{"formula": "Bi2Sb2TeSe5", "sg": "Pm, #6", "xc": "PBE+D3(BJ)", "mean Te–neighbor distance (3 nearest neighbors) [Å]": 2.978, "mean Se–neighbor distance (3 nearest neighbors) [Å]": 2.911}
{"formula": "SnGeSb4Te2S6", "sg": "Cm, #8", "xc": "rev-vdW-DF2", "mean Te–neighbor distance (3 nearest neighbors) [Å]": 2.921, "mean S–neighbor distance (3 nearest neighbors) [Å]": 2.744}
{"formula": "Mo4S3Te4Se", "sg": "Pm, #6", "xc": "rev-vdW-DF2", "mean Te–neighbor distance (3 nearest neighbors) [Å]": 2.721, "mean Se–neighbor distance (3 nearest neighbors) [Å]": 2.555}
{"formula": "PtPdSe3Te", "sg": "P2_1, #4", "xc": "rev-vdW-DF2", "mean Te–neighbor distance (3 nearest neighbors) [Å]": 2.611}
{"formula": "Bi4Sb4S6Te5Se", "sg": "Pm, #6", "xc": "r2SCAN+D3(BJ)", "mean Te–neighbor distance (3 nearest neighbors) [Å]": 2.967, "mean Se–neighbor distance (3 nearest neighbors) [Å]": 2.846}
{"formula": "WMoSTe2Se", "sg": "Pmn2_1, #31", "xc": "PBE+D3(BJ)", "mean Te–neighbor distance (3 nearest neighbors) [Å]": 2.726}
{"formula": "Au2P3TeI2", "sg": "Pm, #6", "xc": "DFT (PBE)", "mean Te–neighbor distance (3 nearest neighbors) [Å]": 2.651, "mean P–neighbor distance (3 nearest neighbors) [Å]": 2.379}
{"formula": "Bi2Sb2STe5", "sg": "C2/m", "xc": "PBE+D3(BJ)", "mean Te–neighbor distance (3 nearest neighbors) [Å]": 3.044}
{"formula": "Bi2Sb2STeSe4", "sg": "Cm", "xc": "PBE+D3(BJ)", "mean Te–neighbor distance (3 nearest neighbors) [Å]": 2.993, "mean Se–neighbor distance (3 nearest neighbors) [Å]": 2.871}
{"formula": "WMo3Te7S", "sg": "Pm, #6", "xc": "PBE+D3(BJ)", "mean Te–neighbor distance (3 nearest neighbors) [Å]": 2.737, "mean S–neighbor distance (3 nearest neighbors) [Å]": 2.521}
{"formula": "Sc2Ge2Sb2Te3Se5", "sg": "Pm, #6", "xc": "rev-vdW-DF2", "mean Te–neighbor distance (3 nearest neighbors) [Å]": 2.888, "mean Se–neighbor distance (3 nearest neighbors) [Å]": 2.732}
{"formula": "Sn4S5Te3", "sg": "Cm, #8", "xc": "DFT (PBEsol)", "mean Te–neighbor distance (3 nearest neighbors) [Å]": 2.942}
{"formula": "Bi2Sb2Se3Te2S", "sg": "Cm", "xc": "PBE+D3(BJ)", "mean Te–neighbor distance (3 nearest neighbors) [Å]": 3.052, "mean S–neighbor distance (3 nearest neighbors) [Å]": 2.949}
{"formula": "BiSb3Se2Te3S", "sg": "Cm, #8", "xc": "PBE+D3(BJ)", "mean Te–neighbor distance (3 nearest neighbors) [Å]": 3.027, "mean S–neighbor distance (3 nearest neighbors) [Å]": 2.916}